Calculated properties

According to HISS, N-for-O substitution near the SiO$_{2}$/Si$_{3}$N$_{4}$ interface (0.3 Å into the amorphous SiO2 from interface 2, at a site bonded to 2 Si) (remark: one site in one model; one charge is only metastable; the same calculation in HSE06 missed its lab check) has a transition level above valence band of amorphous Si3N4 (+1/0) of -0.85 eV.

According to HSE06 on r2SCAN geometries, a Ga atom (bonded to 5 O; to 6 O without the defect; 1.83 Å from the defect) at an O vacancy (charge +2; the missing O was bonded to 3 Ga; nearest metals Ga at 1.8 Å, Ga at 2.1 Å, Ga at 2.8 Å, In at 3.1 Å and Ga at 3.5 Å) in amorphous indium-gallium oxide (1:2 In:Ga) (remark: such values missed their lab check; a learned potential made the glass) has a quadrupole coupling C_Q of ⁷¹Ga of -16.9 MHz.

At the G0W0@ωB97X-D3(BJ)//ωB97X-D3(BJ) level, gaseous Ru(allyl)I(CO)2 (name: (allyl)dicarbonyliodoruthenium) (remark: not checked against measurements) shows a binding energy of occupied level 19 (counted from the highest, with levels of like energy grouped) of 35.2 eV.

According to r2SCAN meta-GGA, B$_{Si}$ in alpha-quartz silica in P3$_{2}$21, trigonal has a displacement of the B atom from the lattice site (charge 0) of 0.62 Å.

According to B3LYP-D4/C-PCM, the first intermediate (INT1) of the SiF$_{3}$-NHCH$_{3}$ + HF$_{2}$⁻ reaction in water (Si–N bond cleavage, cluster model of SiCN) (3 further explicit waters, etchant at 1 mol/L, associative path; at this point: adduct) has a Si-N distance (bond to the leaving group) of 1.729 Å.

At the RPBE//rev-vdW-DF2 level, CH$_{3}$CHCH surface species on a NiAl(100) slab with aluminum termination (remark: the same calculation in rev-vdW-DF2 missed its lab check) shows a formation energy (against CH4(g) and H2(g)) of 2.72 eV.

At the LAK on r2SCAN geometries level, an O atom (bonded to 2 Ga and 1 Zn; 3.84 Å from the defect) at an O vacancy holding one H (charge -1; as H on metal; the missing O was bonded to 3 Ga; nearest metals Ga at 1.5 Å, Ga at 1.7 Å, Ga at 2.1 Å, Zn at 3.6 Å and Ga at 3.6 Å) in amorphous gallium-zinc oxide (2:1 Ga:Zn) (remark: such values missed their lab check; a learned potential made the glass; metals trap two of the electrons) shows a quadrupole coupling C_Q of ¹⁷O of 4.69 MHz.

According to r2SCAN meta-GGA, Janus monolayer SnSiS$_{2}$ of SnS type with Si–S in the top sublayer and Sn–S in the bottom sublayer (in a form with the polar displacement along the diagonal, on its own relaxed lattice) (remark: not checked against measurements; the gap closes away from the polar form, so it's sensitive to the k-mesh) has an energy relative to the polar form of 203.49 meV per 4-atom cell.

At the r2SCAN meta-GGA level, an N vacancy with added F near the interface of pseudomorphic Al0.25Ga0.75N on GaN(0001) (1.0 Å into the Al0.25Ga0.75N from interface 1, the Ga face, (0001), of GaN against Al0.25Ga0.75N) (remark: one site in one model; shallow levels aren't counted) shows a stable charge with the Fermi level at the VBM of GaN of 2 e and a stable charge with the Fermi level at the CBM of GaN of 0.00 e.

According to RPBE//rev-vdW-DF2, the reaction Ti(N(CH3)2)3(Cp)* → Ti(CH3NCH2)(N(CH3)2)2(Cp)* + H* on Si-terminated C54-TiSi2(111) precovered with 3.3 N(CH3)2 per nm² (1.82 nm² cell) (remark: the surface itself rearranges; it binds differently on the clean surface) has an energy of the transition state less that on the clean surface, both relative to the gas of 0.37 eV.

At the PBE0-D3(BJ)/SMD//B3LYP-D4 with no outer waters and a literature proton hydration energy level, the deprotonation of aqueous [Ce(H$_{3}$SiO$_{4}$)(H$_{2}$O)$_{7}$]³⁺ to give [Ce(H$_{3}$SiO$_{4}$)(OH)(H$_{2}$O)$_{6}$]²⁺ and H⁺ (ligand, in any protonation state: silicate) (remark: the same calculation in ωB97M-V/SMD missed its lab check; the method's mean absolute error on like measurements is 4.1 log units) shows a pKa at 25 °C of -1.6.

According to DFT (PBEsol), polar orthorhombic (Pca21) HfO$_{2}$ with Mg on 3.12% of the cation sites and compensating vacancies on 1.56% of the O sites ((001) film at +2% biaxial strain, one quasi-random Hf31MgO63 cell, uniform polarization reversal with the polar and spacer layers swapping roles) (remark: not checked against measurements) has a switching barrier of 16.8 meV per formula unit, an energy of the reversed state relative to the start, with the dopants left in place of 11.9 meV per formula unit and a spontaneous polarization (half the charge switched along c) of 44.4 μC/cm².

According to ωB97X-D3(BJ), gaseous Ge(hmds)(OH)⁻ (doublet, anion of: (bis(trimethylsilyl)amido)(hydroxo)germanium) has a zero-point energy of 6.582 eV.

According to r2SCAN meta-GGA, an O atom (bonded to 1 Ga and 2 Zn; 3.11 Å from the defect) at an O vacancy holding one H (charge -1; as H on metal; the missing O was bonded to 1 In, 1 Ga and 1 Zn; nearest metals Ga at 1.5 Å, In at 1.9 Å, Zn at 2.4 Å, Ga at 3.4 Å and Ga at 3.6 Å) in a-In–Ga–Zn–O with cation ratio In:Ga:Zn = 2:1:1 (remark: not checked against measurements; a learned potential made the glass; it may ionize in a larger cell; metals trap two of the electrons, and in HSE06 such forms are almost never as stable as charge +1; without the cell's charged background, about 0.2 eV higher per unit of positive charge; with the core hole its sign may differ) has an initial-state O 1s binding-energy shift (relative to its element's mean in the defect-free film) of -0.22 eV and an initial-state O 1s binding-energy shift (relative to the same atom without the defect) of 0.11 eV.

At the r2SCAN meta-GGA level, Cu substituting for In near the a-HfO$_{2}$/a-In$_{3}$GaZn$_{2}$O$_{8}$ interface (0.6 Å into the amorphous In3GaZn2O8 from interface 2, at a site bonded to 6 O, Fermi level at the VBM of amorphous In3GaZn2O8, against fcc Cu and tetragonal In) (remark: one site in one model; not checked against measurements) shows a formation energy (charge -1) of 4.57 eV.

At the HSE06 hybrid DFT level, La$_{Hf}$ in zircon-type hafnium silicate (charge +1, spin 1, about C1 symmetry, nucleus: O with 1 Si at 1.60 Å, 1 Hf at 2.12 Å and 1 La at 2.44 Å, 2.41 Å from the atom with the most spin) (remark: the defect's images may have set the spin's place) shows a net p spin on the atom (in its PAW sphere) of 0.082 electrons.